First-principles data

[r²SCAN] Al2GaPSb2 in P3m1: lattice constant a = 4.209 Å, lattice constant c = 10.31 Å
[HSE] Cu2GeTe4Tl2 in Fmm2: lattice constant a = 11.73 Å, lattice constant b = 12.29 Å, lattice constant c = 7.100 Å, density = 7.259 g/cm³, mean distance to the nearest neighbour = 2.800 Å, shortest distance between two atoms = 2.586 Å
[r²SCAN] AlGa2P3 in Pm, Cd_Al center (site 1 of 2), 1 in 4: lattice constant a = 6.703 Å, lattice constant b = 3.871 Å, lattice constant c = 9.570 Å, mean distance from the doped site to its 4 nearest neighbours = 2.502 Å, change in volume per atom = 1.626 %
[r²SCAN] LiP in P2_1/c, Na_Li center (9-fold site), 1 in 32: lattice constant a = 5.608 Å, lattice constant b = 4.970 Å, lattice constant c = 10.28 Å, mean distance from the doped site to its 9 nearest neighbours = 2.868 Å, change in volume per atom = 1.093 %